crystal; symmetry; functional; G [GPa]; tensile modulus [GPa]; experimental value
karrooite (magnesium dititanate); Cmcm; r²SCAN+U; 80; 208; Young's modulus = 250 GPa (298 K)
Zr5Pb3Sn; P6_3/mcm; r2SCAN; 63; 156; -
Ga4GeS4; Pa-3; r²SCAN+rVV10; 34; 82; -
ScGaN2; Pna2_1; r2SCAN; 60; 160; -
Cu2SiSeS2; Imm2; r2SCAN; 36; 94; -
CuVSbO6; Pc; r²SCAN+U; 75; 195; -
Hf4ZnN2; Cmcm; r2SCAN; 119; 297; -
ScSb3Te6; R-3m; r²SCAN+rVV10; 19; 47; -
famatinite-type Cu3SbSe4; -; r²SCAN+rVV10; 23; 63; shear modulus = 19 GPa (298 K), Young's modulus = 53 GPa (298 K)
MgSn2Bi2; Cmc21; r2SCAN; 11; 29; -
CrPSe3; C2/m; r²SCAN+rVV10; 18; 46; -
BaMg5Pd2; Immm; r²SCAN+rVV10; 20; 51; -
BaPd2Bi; Pmmn; r²SCAN+rVV10; 16; 42; -
tin(II) phosphate; P2_1/c; r2SCAN; 12; 29; -
Sc3AlC4; Immm; PBEsol; 134; 320; -
SrAs2P; C2/m; r2SCAN; 22; 58; -
Ti4InAlN2; P-3m1; r2SCAN; 116; 281; -
Ti4CO; I4_1md; r2SCAN; 107; 271; -
Ca3Ni4Sn4; Immm; r2SCAN; 31; 81; -
Sr4IrO6; R-3c; r2SCAN; 51; 133; -
Ba3Cu2O5; Immm; r2SCAN; 47; 120; -
Hf9Mo4Co; P6_3/mmc; r2SCAN; 55; 148; -
LaYAu2; Amm2; r2SCAN; 20; 56; -
Sc6CAs2; P2_1/c; r2SCAN; 52; 130; -
cobalt sulfarsenide; P2_13; r²SCAN+rVV10; 123; 290; -
Ba4SnSb; I4_1/amd; r2SCAN; 11; 28; -
CaBi2Te4; R-3m; r2SCAN; 14; 34; -
SrZnBi2; I4/mmm; r²SCAN+rVV10; 22; 56; -
Lu6CoBi2; P-62m; PBEsol; 39; 99; -
SrCa3O4; C2/m; r²SCAN+U; 74; 180; -
dithallium tritelluride; Cc; r2SCAN; 6; 17; -
Li2VF6; P4_2/mnm; r2SCAN; 34; 85; -